KBrO4 [Pnma], (001) surface, ending in O over O and K by r2SCAN => mean tensile surface stress (τ11 + τ22)/2 0.3 N/m
CaCu5-type Cu₅Y(101̄1) surface [P6/mmm], top layer half a plane of Cu, then Cu and YCu₂ by r2SCAN => mean tensile surface stress (τ11 + τ22)/2 0.7 N/m
Ba3Al2Si2 [Immm], (013) surface, ending in Ba over Al by r2SCAN => mean tensile surface stress (τ11 + τ22)/2 0.6 N/m
Hg4Te3Se [Pmn21], (110) surface, ending in HgSe over HgTe by r²SCAN+rVV10 => mean tensile surface stress (τ11 + τ22)/2 0.2 N/m